the aqueous cleavage of the Si-N bond of Si(OPO(OH)2)(OH)2-NHSiH3 (a cluster model of nitride in phosphoric acid) by H3PO4 with H3O⁺ (3 further explicit waters, etchant at 1 mol/L, its parts already together, associative path) was studied in ωB97M-V/SMD//B3LYP-D4 (remark: this method missed its lab check; the change with temperature is unreliable; ωB97M-V's Si-N barriers are far below those from measured etch rates), where its Gibbs free energy of activation ΔG‡ at 80 °C for the greatest climb from the reactants or any previously reached minimum equals 28.6 kJ mol⁻¹, its base-10 logarithm of the per-bond Eyring rate in s⁻¹ at 80 °C and a pre-associated etchant concentration of 1 mol L⁻¹ equals 8.6, its Gibbs free energy of activation ΔG‡ at 160 °C for the greatest climb from the reactants or any previously reached minimum equals 46.3 kJ mol⁻¹ and its base-10 logarithm of the per-bond Eyring rate in s⁻¹ at 160 °C and a pre-associated etchant concentration of 1 mol L⁻¹ equals 7.4.
The band of the bend of OH bonded to Hf (one mode per cell) at the reacting site after the step O-H* + O-Hf(OH)3* → (O)2Hf(OH)2* + H2O (earlier: HfCl4 binds at O-H and loses Cl as HCl, then H2O replaces the grafted group's Cl with OH, releasing HCl (three times)) on hydroxyl-terminated α-Al₂O₃(0001) (15.3 μ-OH/nm²) (1.4 nm² cell) was studied in DFT-PBEsol (remark: not checked against measurements; the product may have lower forms; rough, from few k-points), where its integrated IR absorption intensity per cell, summed over both in-plane polarisations equals 260 km/mol.
Within PBEsol ΔSCF on r2SCAN+rVV10 geometries, a surface Si atom (bonded to 4 Ni and Si, and to N of the adsorbate; 0.2 Å above the adsorbate-free surface's top heavy atom) beside reacted SiMe3(NHSiMe3) (split into C3H9Si (on Si) and C3H10NSi (on Si)) on bare NiSi(010), in the setting Pnma, whose b is the shortest axis (coverage 0.44 per nm²) (remark: its lab check passed, but had no case like this; the thin slab distorts; the surface is metastable, as it has a lower form; other products may be lower) is found to have a Si 2p3/2 binding energy (referenced to the Fermi level, calibrated to one measured line) of 99.74 eV and a ΔBE(Si 2p3/2) vs. the substrate peak of -0.02 eV.
The reaction Si-O + H2S → Si-SH + H-O of one molecule with one Si-O bond in amorphous Si₂N₂O network (mean over 3 typical bonds) was studied in r2SCAN+rVV10 (remark: this method missed its lab check on reaction energies; a learned potential made the glass; at some sites the attacked bond doesn't fully break), where its energy of the product minus that of the free molecule plus the empty glass equals 2.63 eV.
one Cl atom on free-standing graphene with a divacancy whose 4 rim atoms are replaced by N (at the transition state for passing through) was studied in r2SCAN+rVV10, where its distance from the midplane of the sheet equals 0.01 Å, its AIM atomic charge q(Cl) equals 0.38 e, its Cl magnetic moment integrated in the PAW sphere equals 0.28 μ_B, its shortest guest–sheet Cl–N distance equals 1.94 Å, its largest sheet-atom displacement equals 0.92 Å and its distortion energy of the sheet equals 1.30 eV.
A Ga atom (bonded to 5 O; 2.92 Å from the defect) at interstitial H (charge +1; as a hydroxyl; nearest metals Ga at 2.3 Å, Ga at 2.6 Å, Ga at 2.7 Å, Ga at 2.7 Å and Ga at 2.9 Å) in amorphous form of Ga₂O₃ was studied in DFT-r2SCAN (remark: such values missed their lab check; a learned potential made the glass), where its ⁷¹Ga QCC (C_Q) equals 11.4 MHz and its η (EFG) equals 0.62.
A Ga atom (bonded to 4 O; 3.57 Å from the defect) at interstitial H (charge -1; as a hydroxyl; nearest metals Ga at 2.4 Å, Ga at 2.6 Å, Zn at 2.7 Å, Ga at 3.0 Å and Ga at 3.2 Å) in amorphous oxide of Ga and Zn in the atomic ratio 5:1 was studied in DFT-r2SCAN (remark: such values missed their lab check; a learned potential made the glass; metals trap two of the electrons; includes a lasting rearrangement of the glass), where its ⁷¹Ga QCC (C_Q) equals -17.7 MHz and its η (EFG) equals 0.86.
Within PBEsol on HSE06 geometries, oxygen incorporated on the nitrogen sublattice paired with oxygen incorporated on the nitrogen sublattice (ON–ON) in 2H-aluminum nitride (charge +1, spin 1/2, about Cs symmetry, nucleus: O with 4 Al at 1.87 to 2.00 Å, part of the defect, 2.0 Å from the atom with the most spin, mean of 2 alike) (remark: this charge is never the stable one) is found to have an isotropic part of the ¹⁷O hyperfine tensor of -182 MHz, an A_dip(¹⁷O) (A∥ = A_iso + 2A_dip) of -8.11 MHz, a ¹⁷O nuclear quadrupole coupling e²Qq/h of -0.47 MHz and a spin density integrated over the atom's Voronoi cell of 0.090 electrons.